DFT results

Crystal, Symmetry, Case, Theory, Result
KSbTe2, C2/c, -, GGA-PBEsol, bulk modulus 12 GPa
ordered NaMgSb0.5As0.5, P4/nmm, 2 + 2 superlattice, GGA-PBEsol, mean electron effective mass 0.12 electron masses